Within one-shot HSE06 on r²SCAN+rVV10 orbitals and geometries, a substrate-free HfO2 film 6 cation layers thick, cut parallel to the (111) plane of the monoclinic P21/c crystal (bare, doped with 2 N for O and 1 O vacancy per 49 Å² cell, dopants in the second cation layer) (remark: not checked against measurements; includes a lasting rearrangement of the host; includes a move of the O vacancy to the surface) is found to have a solution energy with NH3 consumed and H2O released of 2.674 eV per N.

a free-standing (001) film of 6 cation layers cut from antipolar orthorhombic (Pbca) ZrO2 (indexed on a 10.1 × 5.3 × 5.1 Å cell, bare, doped with 2 N for O and 1 O vacancy per 53 Å² cell, dopants in the outermost cation layer) was studied in PBEsol on r²SCAN+rVV10 geometries (remark: not checked against measurements; includes a lasting rearrangement of the host), where its solution energy with NH3 consumed and H2O released equals 2.234 eV per N and its vacuum-level offset of the doped film minus that of the undoped film (dopant-side face relative to the opposite face) equals 0.31 eV.